We ran TPSS on a 2D form of Nb2CSTe (P3m1) (2 layers) (remark: doubtful) and found that its WF is 5.83 eV. When RuCo2Cu(100) surface (I-4m2) (5.3 Å film) is calculated with rMS-RPBEl, the WF is 4.39 eV.